Computed values

| Formula | Space group | Case | Functional | Remark | Result | measured |
|---|---|---|---|---|---|---|
| Ta2O5 | Cmmm | +2% [010] uniaxial strain | PET-OMAD-S (machine-learned potential) | - | softest optical mode frequency at q = 0 (negative if unstable) 37.96 cm^-1 | - |
| MnFePtNi | Pmmm | +0.5% biaxial strain in the (001) plane | GGA-PBE | - | D(E) averaged from about 0.2 eV below to about 0.2 eV above EF 1.078 states/eV per atom; ⟨vF⟩ 2.933 10⁵ m/s; spin polarisation of the electronic states near the Fermi level -44.43 %; maximum local spin moment 3.349 Bohr magnetons; total energy per atom referenced to zero strain 0.371 meV/atom; average in-plane stress (tensile positive) 1.009 GPa | - |
| Ge2Sb2Te5 | Cm | +2.4% uniaxial strain along [001] | GGA-PBEsol | - | cell length a 13.57 Å; lattice constant b 6.009 Å; length of lattice vector c 9.663 Å; density 6.232 g cm⁻³; ⟨dNN⟩ 2.853 Å; minimum first-shell distance around Te 2.738 Å | unstrained Ge2Sb2Te5 (trigonal, P-3m1): density = 6.35 g/cm³ (single crystal, X-ray density) |
| ordered Ge0.5Si0.5O2 | Cmmm | - | LDA | - | volume per atom 8.5 Å3/atom | - |
| MoW3S2Te6 | Pm | -2.4% [100] uniaxial strain | r²SCAN+D3(BJ) | - | volume per atom 24.1 Å3/atom | - |
| Sn2ZrCo2 | I4/mmm | - | MACE-MPA-0 (machine-learned potential) | - | single-crystal elastic constant C11 115.4 GPa; single-crystal elastic constant C12 128.5 GPa; single-crystal elastic constant C13 110.8 GPa; single-crystal elastic constant C33 151.5 GPa; single-crystal elastic constant C44 37.04 GPa | - |
| PbRuBa2O6 | P4/mmm | +3.6% [100] uniaxial strain | GGA-PBE | - | magnetic moment per atom 0.28 μB/atom | - |
| TiWO4 | Cmmm | -1% [001] uniaxial strain | GGA-PBE | - | volume per atom 10.9 Å3/atom | - |
| MnFeNi2 | P4/mmm | -3% biaxial strain in the (001) plane | GGA-PBEsol | - | volume per atom 10.5 Å3/atom | - |
| Co10TiCa | P6/mmm | -4.5% isotropic strain within the (0001) plane | GGA-PBE | doubtful | cell length a 4.559 Å; length of lattice vector c 8.200 Å; density 7.620 g cm⁻³; ⟨dNN⟩ 2.390 Å; minimum first-shell distance around Ca 2.632 Å; longest Ca–X distance (X = first-shell neighbor) 2.632 Å | - |
| LuGa3O6 | R3 | - | PBE0@PBE | - | calculated lowest direct band-gap energy E_dir 5.250 eV | - |
| SnMgSb2 | R3m | - | LDA+SOC | - | heat of formation -0.06 eV/atom | - |
| ordered Hg0.5Zn0.5S | P3m1 | +1.6% isotropic strain within the (0001) plane | LDA | - | total energy per atom referenced to zero strain 3.528 meV/atom; average in-plane stress (tensile positive) 1.723 GPa | - |
| 1T-HfSe2 | - | - | vdW-DF-cx | - | single-crystal elastic constant C33 46.07 GPa; single-crystal elastic constant C44 17.54 GPa; Hill-averaged Poisson ratio 0.192 | - |
| Cu3CoNi2P3 | Amm2 | - | GGA-PBE | - | longest P–X distance (X = first-shell neighbor) 2.537 Å | - |
| AlB2-type TaB2 | P6/mmm | - | r²SCAN | - | calculated energy gap 0.00 eV | band gap = 0 eV (metallic, no gap) |